Relaxed structures from a DFT study of these cases:
- an O vacancy with 2 Y in place of 2 Hf beside it near the interface of monoclinic HfO2(001) on amorphous SiO2
- an O vacancy near the interface of monoclinic HfO2(001) on amorphous SiO2

They can include metastable forms and reference structures, such as a clean host or a free molecule. Learned potentials proposed many of the starting structures, and made any amorphous part.

A periodic cell (Hf48O177Si39Y2), relaxed in r2SCAN:
266
Lattice="11.4649 0 0 0.1224 11.5557 0 0 0 26.6217" pbc="T T T"
O 10.479 1.824 0.127
O 0.512 4.063 0.063
O 2.868 8.607 0.084
O 7.931 8.826 0.136
O 3.442 11.307 0.093
O 1.129 6.721 0.174
O 6.189 4.141 0.341
O 2.791 2.285 0.517
O 9.631 5.295 0.519
O 0.587 9.303 0.49
O 7.446 0.243 0.646
Hf 5.674 11.393 0.727
O 5.442 7.013 0.776
Hf 3.536 6.762 0.995
Hf 10.003 8.997 0.989
Hf 0.783 2.215 1.229
Hf 7.793 4.461 1.289
Hf 9.127 0.757 1.422
Hf 4.749 3.164 1.389
Hf 2.414 10.075 1.549
Hf 0.139 5.571 1.582
Hf 6.833 7.956 1.699
O 1.204 0.293 1.779
O 3.656 4.87 1.78
O 8.335 2.658 1.855
O 5.891 9.709 1.923
O 10.643 7.336 2.013
O 5.492 1.427 2.371
O 10.146 10.664 2.415
O 0.933 3.759 2.544
O 7.763 6.144 2.49
O 3.313 8.348 2.578
O 10.83 1.725 2.742
O 8.631 8.641 2.75
O 1.722 6.26 2.792
O 3.887 10.948 2.775
O 6.33 3.987 2.877
O 3.563 2.82 3.239
O 10.329 5.085 3.222
O 8.154 0.521 3.311
O 1.26 9.708 3.267
O 5.899 7.544 3.518
Hf 7.181 2.266 3.734
Hf 2.651 4.59 3.698
Hf 9.516 6.945 3.735
Hf 0.351 11.535 3.658
Hf 4.867 9.328 3.767
Hf 4.009 1.028 4.045
Hf 1.802 7.913 4.138
Hf 8.693 10.269 4.123
Hf 10.88 3.328 4.159
Hf 6.351 5.661 4.209
O 1.972 0.748 4.413
O 4.355 5.338 4.509
O 6.687 9.981 4.495
O 8.885 2.991 4.557
O 11.261 7.523 4.573
O 5.902 1.277 5.066
O 1.333 3.605 5.092
O 8.252 5.895 5.143
O 10.575 10.519 5.054
O 3.685 8.208 5.178
O 11.169 1.433 5.311
O 2.097 6.053 5.409
O 8.985 8.35 5.408
O 4.412 10.691 5.37
O 6.651 3.741 5.476
O 3.64 2.024 5.924
O 1.402 8.961 5.916
O 10.526 4.37 5.952
O 8.31 11.264 5.964
O 5.988 6.564 6.083
Hf 1.621 1.7 6.269
Hf 6.323 10.903 6.338
Hf 8.526 4.014 6.415
Hf 3.964 6.314 6.394
Hf 10.89 8.602 6.358
Hf 9.942 0.389 6.733
Hf 5.365 2.679 6.769
Hf 0.8 5.051 6.776
Hf 7.737 7.3 6.828
Hf 3.154 9.608 6.763
O 6.751 9.068 7.144
O 2.218 11.414 7.052
O 9.031 2.212 7.218
O 4.445 4.494 7.175
O 11.378 6.855 7.25
O 10.93 10.253 7.641
O 6.272 0.985 7.716
O 1.687 3.337 7.687
O 0.146 1.256 7.848
O 8.61 5.619 7.798
O 4.053 7.901 7.805
O 2.488 5.88 8.05
O 4.833 10.46 7.972
O 9.386 8.157 8.083
O 7.095 3.562 8.154
O 2.052 9.24 8.509
O 8.892 0.041 8.593
O 4.329 2.364 8.586
O 11.144 4.697 8.566
O 6.694 6.971 8.741
Hf 1.138 11.067 8.854
Hf 8.006 1.831 9.032
Hf 3.413 4.186 8.982
Hf 5.699 8.748 9.003
Hf 10.276 6.501 9.094
Hf 4.79 0.516 9.32
Hf 0.234 2.877 9.28
Hf 9.415 9.777 9.435
Hf 7.164 5.171 9.543
Hf 2.551 7.513 9.473
O 2.825 0.127 9.709
O 7.39 9.526 9.75
O 5.145 4.817 9.947
O 9.749 2.254 9.977
O 0.563 7.117 9.977
O 2.148 3.12 10.239
O 11.327 10.057 10.191
O 0.617 1.034 10.286
O 6.673 0.764 10.354
O 9 5.51 10.441
O 4.472 7.681 10.471
O 2.88 5.575 10.643
O 5.126 10.17 10.61
O 7.393 3.223 10.83
O 9.733 7.996 10.815
O 4.432 1.537 11.141
O 11.45 3.916 11.07
O 2.196 8.826 11.107
O 8.984 10.717 11.282
Hf 2.347 1.32 11.384
O 6.737 6.066 11.574
Y 10.562 0.369 11.699
Hf 4.752 5.886 11.685
Hf 0.183 8.343 11.696
Hf 7.065 10.4 11.657
Y 9.45 3.665 11.78
Hf 6.166 2.058 11.926
Hf 1.583 4.625 12.033
Hf 3.87 9.38 12.037
Hf 8.419 7.035 12.397
O 7.304 8.653 12.369
O 1.494 6.823 12.532
O 2.874 11.11 12.477
O 5.209 3.823 12.668
O 0.151 10.161 12.749
O 0.9 0.942 12.807
O 2.657 2.96 12.765
O 7.337 0.712 13.091
O 9.552 1.859 13.134
O 4.043 7.617 13.085
O 10.516 7.174 13.171
O 5.423 10.585 13.164
O 9.135 5.13 13.304
O 3.299 5.343 13.329
Si 1.454 10.975 13.427
O 0.262 4.739 13.509
Si 4.031 3.146 13.605
Si 2.688 6.837 13.638
O 4.787 1.612 13.698
O 2.101 9.364 13.893
Si 10.522 5.697 13.973
Si 8.639 0.988 14.146
Si 5.007 0.082 14.361
O 8.061 7.135 14.395
O 9.627 11.226 14.642
O 1.365 11.49 15.016
O 3.778 3.483 15.126
O 2.053 7.213 15.104
O 3.877 11.103 15.178
Si 1.482 8.749 15.29
O 11.341 9.064 15.359
O 6.108 0.285 15.514
O 8.122 1.793 15.472
O 10.557 5.591 15.585
Si 10.087 10.065 15.754
Si 8.092 7.692 15.876
O 8.776 9.164 15.915
Si 2.536 11.075 16.057
Si 6.792 1.473 16.374
O 5.909 2.831 16.505
Si 4.503 3.648 16.549
O 6.601 7.835 16.464
O 2.199 9.543 16.519
O 4.656 5.236 16.784
O 8.841 6.787 17.022
Si 10.204 5.945 17.121
O 10.42 10.725 17.203
O 2.601 0.497 17.287
O 3.471 3.033 17.611
O 11.438 6.841 17.698
O 4.396 7.807 17.661
Si 5.918 8.389 17.802
O 7.042 0.879 17.855
Si 4.041 6.237 17.914
O 6.197 9.977 17.868
O 2.457 6.034 18.026
O 10.053 4.699 18.19
Si 2.895 1.704 18.303
Si 7.028 11.066 18.744
Si 1.118 6.49 18.793
Si 10.167 10.724 18.814
O 1.479 2.045 18.957
O 8.561 10.649 19.106
O 6.471 7.799 19.221
O 4.029 1.236 19.325
O 4.777 5.776 19.28
O 10.747 0.504 19.397
O 10.886 9.484 19.588
Si 10.652 4.466 19.713
O 0.581 5.294 19.745
O 1.438 7.791 19.675
Si 0.314 1.602 19.979
Si 5.972 6.519 20.072
O 6.117 11.249 20.08
O 10.896 2.936 20.159
O 7.217 5.529 20.29
Si 0.756 9.043 20.409
O 1.849 10.248 20.443
Si 4.832 0.701 20.608
O 9.666 5.02 20.866
O 1.087 1.05 21.318
O 5.696 1.883 21.272
Si 8.199 5.094 21.499
O 5.349 6.903 21.527
O 3.66 0.1 21.591
Si 2.18 11.318 21.629
O 5.117 4.274 21.988
O 0.442 8.64 21.959
O 7.645 3.654 22.07
Si 6.139 3.052 22.274
Si 4.952 5.764 22.606
O 8.192 6.247 22.658
O 1.722 10.627 23.047
O 3.471 5.877 23.174
Si 0.718 9.362 23.387
O 5.973 2.403 23.764
O 5.943 5.858 23.883
Si 7.343 6.622 24
O 10.76 9.816 23.98
O 7.068 8.179 24.285
O 10.098 0.693 24.353
O 11.182 2.975 24.43
O 1.704 4.591 24.382
O 8.256 10.407 24.53
O 3.499 1.407 24.583
Si 3.196 5.134 24.597
O 1.317 8.395 24.551
O 10.715 5.503 24.756
Si 9.783 10.758 24.831
Si 4.796 2.39 24.861
O 4.164 3.867 24.912
Si 0.308 4.337 25.075
Si 11.066 1.602 25.225
O 8.14 6.021 25.279
Si 7.251 9.411 25.333
O 1.11 1.072 25.685
O 3.416 6.144 25.779
Si 9.674 6.211 25.767
O 5.919 10.191 25.757
Si 2.75 1.078 25.984
O 10.119 7.723 26.002
Si 1.368 8.201 26.162
O 5.233 1.813 26.336
O 9.96 10.757 26.448

A periodic cell (Hf48O177Si39Y2), relaxed in r2SCAN:
266
Lattice="11.4649 0 0 0.1224 11.5557 0 0 0 26.6217" pbc="T T T"
O 0.501 4.055 0.032
O 10.464 1.807 0.09
O 2.846 8.622 0.067
O 7.904 8.824 0.107
O 3.42 11.298 0.077
O 1.149 6.7 0.188
O 6.12 4.146 0.295
O 2.746 2.274 0.501
O 9.593 5.264 0.5
O 0.55 9.275 0.497
O 7.413 0.219 0.631
O 5.434 6.988 0.724
Hf 5.634 11.377 0.709
Hf 3.526 6.756 0.915
Hf 9.961 8.982 0.972
Hf 0.75 2.193 1.211
Hf 7.731 4.452 1.238
Hf 9.092 0.749 1.4
Hf 4.695 3.172 1.393
Hf 2.37 10.064 1.539
Hf 0.097 5.547 1.567
O 3.574 4.879 1.728
Hf 6.793 7.954 1.673
O 1.158 0.277 1.767
O 8.276 2.646 1.807
O 5.818 9.687 1.878
O 10.595 7.316 1.989
O 5.441 1.41 2.37
O 10.098 10.647 2.397
O 0.875 3.735 2.522
O 7.71 6.125 2.451
O 3.252 8.309 2.543
O 10.782 1.701 2.731
O 8.582 8.628 2.721
O 6.259 3.975 2.813
O 1.621 6.23 2.822
O 3.83 10.929 2.755
O 3.501 2.816 3.211
O 10.278 5.066 3.2
O 8.115 0.517 3.287
O 1.212 9.693 3.26
O 5.854 7.541 3.486
Hf 7.109 2.248 3.686
Hf 2.575 4.581 3.689
Hf 9.462 6.925 3.705
Hf 4.797 9.307 3.741
Hf 0.293 11.513 3.656
Hf 3.935 1.015 4.022
Hf 10.826 3.309 4.139
Hf 1.737 7.891 4.122
Hf 8.63 10.259 4.104
Hf 6.284 5.643 4.161
O 1.902 0.725 4.403
O 6.613 10.01 4.433
O 8.825 2.973 4.505
O 4.284 5.346 4.454
O 11.192 7.505 4.565
O 5.838 1.261 5.048
O 1.27 3.591 5.074
O 8.186 5.883 5.1
O 3.606 8.207 5.141
O 10.515 10.505 5.056
O 11.115 1.421 5.341
O 4.326 10.683 5.336
O 6.571 3.728 5.368
O 2.034 6.032 5.415
O 8.915 8.34 5.37
O 3.559 2.003 5.869
O 10.456 4.354 5.921
O 1.322 8.944 5.912
O 8.241 11.239 5.944
O 5.921 6.518 6.041
Hf 1.561 1.672 6.287
Hf 8.447 3.982 6.341
Hf 10.816 8.572 6.349
Hf 6.235 10.918 6.291
Hf 3.897 6.288 6.366
Hf 9.869 0.364 6.739
Hf 5.288 2.686 6.709
Hf 3.056 9.616 6.741
Hf 0.728 4.999 6.77
Hf 7.668 7.285 6.769
O 6.617 9.036 7.008
O 4.323 4.465 7.117
O 2.118 11.405 7.082
O 8.942 2.181 7.162
O 11.332 6.827 7.245
O 6.181 0.978 7.714
O 1.602 3.29 7.674
O 8.545 5.591 7.743
O 3.943 7.898 7.735
O 10.85 10.215 7.678
O 4.738 10.49 7.918
O 0.059 1.204 7.951
O 6.986 3.551 7.971
O 9.323 8.131 8.029
O 2.42 5.836 8.075
O 4.192 2.34 8.456
O 11.066 4.632 8.54
O 1.967 9.237 8.533
O 8.793 0.019 8.551
O 6.615 6.976 8.66
Hf 5.615 8.755 8.855
Hf 7.865 1.801 8.957
Hf 3.282 4.116 8.979
Hf 1.053 11.075 8.954
Hf 10.215 6.451 9.066
Hf 4.665 0.559 9.319
Hf 0.068 2.818 9.342
Hf 7.131 5.135 9.392
Hf 2.432 7.484 9.43
Hf 9.409 9.771 9.372
O 7.345 9.537 9.532
O 2.702 0.162 9.733
O 5.071 4.813 9.82
O 9.592 2.265 9.883
O 0.527 6.927 9.987
O 1.915 3.189 10.254
O 4.4 7.711 10.328
O 11.275 10.009 10.253
O 8.934 5.449 10.38
O 6.467 0.833 10.461
O 7.246 3.271 10.504
O 5.057 10.152 10.484
O 0.487 0.982 10.568
O 2.848 5.571 10.728
O 9.663 7.934 10.727
O 4.144 1.89 10.915
O 11.163 3.925 11.095
O 2.125 8.763 11.152
O 8.868 10.792 11.197
Hf 7.007 10.27 11.416
O 6.734 5.914 11.458
Hf 4.777 6.029 11.46
Hf 2.294 1.246 11.558
Y 9.118 3.48 11.719
Hf 0.086 8.226 11.749
Hf 5.81 2.497 11.768
Hf 1.305 4.655 11.896
Hf 3.812 9.407 11.91
O 7.185 8.457 12.034
Y 10.701 11.509 12.077
Hf 8.415 6.936 12.265
O 3.242 11.173 12.345
O 4.82 4.165 12.632
O 1.447 6.799 12.693
O 2.427 3.09 12.769
O 11.141 9.654 12.924
O 10.461 6.891 13.014
O 3.985 7.508 12.982
O 0.949 0.774 13.199
O 7.318 2.743 13.176
O 5.855 10.479 13.165
O 5.031 1.44 13.313
O 9.013 4.96 13.277
O 9.395 1.405 13.361
O 0.202 4.568 13.543
Si 3.577 3.815 13.644
Si 2.671 6.854 13.728
O 2.989 5.289 13.944
Si 10.415 5.489 13.921
Si 5.427 0.151 14.135
Si 8.146 1.855 14.215
O 8.222 7.267 14.281
O 1.909 9.956 14.318
Si 1.211 11.455 14.526
O 6.899 0.722 14.918
O 3.869 3.095 15.024
O 2.39 7.531 15.164
O 11.194 11.252 15.198
O 4.707 11.291 15.43
O 10.415 5.408 15.545
O 9.28 9.336 15.535
O 2.082 0.552 15.648
Si 1.884 8.987 15.632
Si 8.445 7.927 15.705
O 8.307 2.359 15.776
Si 10.624 10.021 16.103
O 0.386 8.952 16.222
Si 6.988 1.636 16.424
O 6.99 8.153 16.366
Si 3.388 11.255 16.369
Si 4.395 3.488 16.488
O 5.797 2.675 16.647
O 4.55 5.089 16.561
O 2.911 9.725 16.656
O 9.197 7.106 16.925
Si 10.323 5.956 17.055
O 0.283 6.59 17.488
O 4.721 7.619 17.453
O 3.314 3.022 17.581
O 10.282 10.615 17.557
O 7.135 0.707 17.694
Si 6.167 8.32 17.721
O 3.638 0.411 17.754
Si 4.251 6.107 17.796
O 6.172 9.907 17.978
O 2.711 6.082 18.208
O 10.03 4.85 18.252
Si 3.056 1.723 18.506
O 1.484 1.525 18.785
Si 1.26 6.476 18.762
Si 6.943 11.067 18.782
O 5.157 5.532 19.006
O 6.721 7.634 19.098
Si 10.018 10.692 19.137
O 8.403 10.685 19.388
O 1.356 7.87 19.555
O 10.601 0.483 19.68
Si 10.75 4.504 19.699
O 3.95 1.895 19.831
O 0.672 5.341 19.752
O 11.112 2.955 19.935
Si 6.187 6.354 19.938
O 10.722 9.444 19.898
O 5.877 11.461 19.912
Si 0.349 1.513 19.952
O 7.426 5.412 20.307
Si 0.714 9.011 20.477
O 1.759 10.261 20.478
Si 4.786 0.871 20.768
O 9.834 4.899 20.976
O 1.134 1.104 21.334
O 5.378 6.741 21.303
O 3.633 0.07 21.616
O 5.879 1.705 21.597
Si 8.353 5.035 21.576
Si 2.149 11.321 21.66
O 5.228 4.165 21.959
O 0.548 8.516 22.015
O 7.774 3.628 22.201
Si 6.276 3.02 22.426
Si 4.995 5.685 22.476
O 8.286 6.249 22.668
O 3.509 5.796 23.041
O 1.677 10.627 23.068
Si 0.713 9.328 23.409
O 5.965 5.88 23.755
O 10.727 9.777 23.939
O 6.079 2.519 23.96
Si 7.36 6.631 23.964
O 7.073 8.185 24.247
O 10.109 0.671 24.317
O 1.672 4.682 24.336
O 11.22 2.956 24.395
Si 3.188 5.173 24.518
O 8.238 10.417 24.504
O 3.526 1.423 24.582
O 1.297 8.375 24.574
O 10.663 5.466 24.735
Si 9.774 10.743 24.801
Si 4.793 2.436 24.919
O 4.107 3.889 24.909
Si 0.302 4.337 25.046
Si 11.07 1.586 25.193
O 8.095 6.013 25.273
Si 7.233 9.418 25.304
O 1.106 1.04 25.65
O 3.428 6.235 25.653
O 5.896 10.193 25.72
Si 9.637 6.184 25.754
Si 2.74 1.072 25.965
O 10.098 7.691 25.991
Si 1.347 8.185 26.177
O 5.184 1.819 26.386
O 9.946 10.738 26.418

A periodic cell (Hf48O177Si39Y2, charge +2), relaxed in r2SCAN:
266
Lattice="11.4649 0 0 0.1224 11.5557 0 0 0 26.6217" pbc="T T T"
O 0.515 4.021 0.013
O 10.449 1.791 0.08
O 2.853 8.581 0.067
O 7.911 8.812 0.115
O 3.408 11.258 0.07
O 1.139 6.672 0.169
O 6.09 4.093 0.27
O 2.744 2.23 0.489
O 9.626 5.216 0.535
O 0.556 9.248 0.476
O 7.409 0.21 0.602
O 5.439 6.948 0.728
Hf 5.637 11.35 0.662
Hf 3.527 6.718 0.907
Hf 9.971 8.951 0.957
Hf 0.745 2.163 1.186
Hf 7.711 4.427 1.192
Hf 4.674 3.123 1.347
Hf 9.089 0.721 1.375
Hf 0.105 5.515 1.542
Hf 2.37 10.032 1.52
O 3.568 4.835 1.727
Hf 6.799 7.93 1.651
O 1.157 0.247 1.77
O 8.269 2.627 1.793
O 5.819 9.665 1.872
O 10.614 7.293 1.995
O 5.434 1.385 2.344
O 7.716 6.095 2.426
O 10.1 10.622 2.406
O 0.874 3.705 2.51
O 3.255 8.288 2.542
O 10.78 1.673 2.72
O 8.587 8.597 2.72
O 6.259 3.953 2.791
O 1.637 6.207 2.801
O 3.82 10.896 2.76
O 3.485 2.769 3.198
O 10.295 5.04 3.21
O 1.2 9.655 3.246
O 8.101 0.479 3.263
O 5.856 7.508 3.472
Hf 7.101 2.216 3.643
Hf 0.293 11.478 3.632
Hf 2.578 4.543 3.651
Hf 9.471 6.891 3.681
Hf 4.804 9.275 3.713
Hf 3.937 0.982 3.995
Hf 10.819 3.276 4.108
Hf 6.29 5.612 4.117
Hf 1.735 7.861 4.089
Hf 8.643 10.233 4.082
O 1.904 0.678 4.413
O 4.288 5.303 4.44
O 6.631 9.959 4.438
O 8.822 2.922 4.505
O 11.196 7.473 4.575
O 5.828 1.225 5.02
O 1.265 3.538 5.07
O 8.18 5.842 5.073
O 3.603 8.159 5.127
O 10.525 10.458 5.086
O 11.106 1.376 5.328
O 4.34 10.633 5.337
O 6.566 3.687 5.362
O 2.022 5.98 5.39
O 8.925 8.307 5.376
O 3.56 1.976 5.872
O 10.454 4.316 5.916
O 1.328 8.927 5.901
O 8.253 11.245 5.921
O 5.917 6.503 6.012
Hf 1.558 1.661 6.241
Hf 8.451 3.947 6.304
Hf 3.899 6.241 6.313
Hf 10.829 8.534 6.334
Hf 6.254 10.884 6.262
Hf 9.883 0.324 6.723
Hf 5.288 2.648 6.681
Hf 0.729 4.956 6.736
Hf 7.655 7.26 6.722
Hf 3.082 9.556 6.7
O 4.33 4.428 7.114
O 6.659 9.031 7.053
O 2.179 11.394 7.097
O 9.012 2.172 7.216
O 11.31 6.77 7.238
O 6.194 0.959 7.667
O 1.605 3.263 7.682
O 8.528 5.574 7.692
O 3.951 7.852 7.715
O 10.871 10.172 7.754
O 0.076 1.177 7.92
O 4.753 10.43 7.932
O 7.002 3.521 7.968
O 2.395 5.801 8.012
O 9.314 8.093 8.049
O 4.221 2.307 8.511
O 1.956 9.178 8.486
O 8.878 11.512 8.524
O 11.057 4.568 8.569
O 6.609 6.945 8.628
Hf 1.139 11.056 8.847
Hf 7.885 1.783 8.934
Hf 3.279 4.095 8.943
Hf 5.606 8.696 8.868
Hf 10.153 6.368 9.004
Hf 4.698 0.502 9.269
Hf 0.117 2.766 9.349
Hf 7.07 5.11 9.339
Hf 2.447 7.404 9.347
Hf 9.321 9.728 9.344
O 7.358 9.403 9.644
O 5.054 4.868 9.788
O 2.885 11.54 9.786
O 0.447 6.904 9.976
O 9.58 2.062 10.113
O 1.979 3.063 10.244
O 6.559 0.757 10.284
O 8.884 5.337 10.266
O 4.338 7.658 10.301
O 11.27 9.903 10.264
O 0.548 0.893 10.443
O 7.183 3.229 10.525
O 5.112 10.11 10.544
O 2.779 5.497 10.618
O 9.601 7.857 10.861
O 4.248 1.612 11.027
O 2.033 8.678 11.041
O 11.217 3.712 11.192
O 8.928 10.771 11.178
Hf 7.032 10.355 11.437
Hf 4.715 5.873 11.532
Hf 2.33 1.086 11.554
O 6.697 6.112 11.553
Y 9.054 3.681 11.707
Hf 0.095 7.986 11.67
O 11.369 10.035 11.727
Hf 5.967 2.186 11.796
Hf 3.689 9.311 11.776
Y 10.343 0.559 11.851
Hf 1.422 4.496 11.944
O 4.935 3.939 12.39
Hf 8.297 7.113 12.485
O 7.132 8.733 12.455
O 3.295 11.072 12.486
O 1.47 6.698 12.565
O 2.47 2.913 12.781
O 6.191 0.169 12.858
O 0.791 0.646 13.031
O 3.947 7.615 12.952
O 9.099 5.17 13.23
O 7.293 2.896 13.26
O 10.525 7.159 13.276
O 3.273 5.244 13.365
O 9.381 1.608 13.547
Si 3.817 3.467 13.55
O 0.24 4.705 13.532
Si 2.702 6.758 13.605
O 4.698 1.932 13.668
Si 10.479 5.628 13.989
O 1.535 9.681 14.056
Si 5.427 0.607 14.214
Si 1.057 11.272 14.32
Si 8.131 2.114 14.377
O 8.186 7.242 14.475
O 2.271 7.341 15.047
O 11.058 11.083 15.024
O 6.794 1.064 15.114
O 3.627 3.536 15.134
O 4.715 11.186 15.142
O 2.03 0.364 15.323
Si 1.767 8.829 15.461
O 10.412 5.398 15.588
O 9.195 9.32 15.725
O 8.268 2.645 15.929
Si 8.426 7.878 15.918
Si 3.369 11.171 16.088
O 0.348 8.887 16.221
Si 10.597 9.986 16.158
O 2.921 9.625 16.287
Si 6.92 1.975 16.6
Si 4.249 3.748 16.582
O 6.97 7.987 16.582
O 5.697 2.984 16.669
O 4.432 5.335 16.724
Si 10.404 5.917 17.123
O 9.293 7.088 17.06
O 3.584 0.436 17.418
O 0.417 6.481 17.474
O 3.23 3.08 17.628
O 10.441 10.717 17.572
O 4.661 7.849 17.683
O 6.301 10.079 17.813
O 7.007 1.015 17.853
Si 6.157 8.47 17.867
Si 4.264 6.308 18.006
O 10.096 4.835 18.322
Si 3.039 1.653 18.369
O 2.775 6.18 18.544
O 1.497 1.389 18.726
Si 6.957 11.201 18.771
Si 1.257 6.565 18.854
O 5.305 5.718 19.085
Si 10.059 10.837 19.143
O 6.693 7.927 19.311
O 8.442 10.847 19.29
O 1.243 8.049 19.446
O 10.593 0.639 19.698
O 3.984 1.703 19.658
Si 10.807 4.55 19.79
O 11.366 3.058 19.936
O 0.603 5.552 19.918
Si 0.434 1.556 19.953
O 10.684 9.607 19.98
O 5.887 11.327 19.959
Si 6.267 6.556 20.076
O 7.538 5.639 20.39
Si 0.683 9.118 20.488
O 1.774 10.325 20.497
Si 4.796 0.811 20.73
O 9.844 4.798 21.058
O 1.2 1.156 21.343
O 5.423 6.83 21.441
O 5.873 1.751 21.455
Si 8.377 5.05 21.641
O 3.663 0.092 21.659
Si 2.177 11.358 21.694
O 5.192 4.199 21.907
O 0.562 8.549 22.001
O 7.72 3.64 22.16
Si 6.226 3.031 22.352
Si 4.999 5.692 22.515
O 8.345 6.179 22.819
O 3.509 5.809 23.063
O 1.681 10.651 23.09
Si 0.733 9.333 23.41
O 5.971 5.773 23.809
O 6.001 2.471 23.865
O 10.749 9.756 23.967
Si 7.346 6.546 24.056
O 10.081 0.646 24.316
O 1.639 4.697 24.308
O 7.053 8.105 24.298
O 11.229 2.918 24.377
Si 3.165 5.143 24.509
O 8.243 10.354 24.491
O 3.482 1.368 24.554
O 1.322 8.356 24.557
O 10.616 5.41 24.742
Si 9.768 10.713 24.799
Si 4.75 2.386 24.863
O 4.054 3.834 24.891
Si 0.288 4.306 25.027
Si 11.054 1.557 25.18
Si 7.234 9.371 25.299
O 8.049 5.952 25.407
O 1.082 1.004 25.668
O 3.426 6.176 25.67
O 5.896 10.15 25.706
Si 9.627 6.133 25.786
Si 2.722 1.026 25.948
O 10.083 7.645 26.002
Si 1.357 8.155 26.156
O 5.165 1.77 26.332
O 9.935 10.717 26.423
